| crystal | case | theory | remark | result |
|---|---|---|---|---|
| beta-SiC | Sn_{Si}, neutral, 1e20 defects/cm³ | PBEsol (partly with r2SCAN force constants) + T-matrix and Boltzmann transport | the same calculation in r2SCAN missed its lab check; from a small supercell, whose images affect the defect strongly | mean inverse phonon lifetime at 2 THz from defect-induced force-constant changes alone 0.015 ns⁻¹; mean inverse phonon lifetime at 3 THz from defect-induced force-constant changes alone 0.11 ns⁻¹; mean inverse phonon lifetime at 4 THz from defect-induced force-constant changes alone 0.54 ns⁻¹; mean inverse phonon lifetime at 6 THz from defect-induced force-constant changes alone 7.9 ns⁻¹; mean inverse phonon lifetime at 8 THz from defect-induced force-constant changes alone 50 ns⁻¹; mean inverse phonon lifetime at 12 THz from defect-induced force-constant changes alone 14 ns⁻¹ |
| cubic diamond (C) | Siᵢ, neutral, 2 unpaired electrons, 1e20 defects/cm³ | r2SCAN + T-matrix and Boltzmann transport | this method missed its lab check; leaves out scattering by the defect's spin or reorientation | mean inverse phonon lifetime at 4 THz from defect-induced force-constant changes alone 0.92 ns⁻¹; mean inverse phonon lifetime at 6 THz from defect-induced force-constant changes alone 5.7 ns⁻¹; mean inverse phonon lifetime at 8 THz from defect-induced force-constant changes alone 27 ns⁻¹; mean inverse phonon lifetime at 12 THz from defect-induced force-constant changes alone 150 ns⁻¹; mean inverse phonon lifetime at 16 THz from defect-induced force-constant changes alone 190 ns⁻¹; mean inverse phonon lifetime at 24 THz from defect-induced force-constant changes alone 140 ns⁻¹ |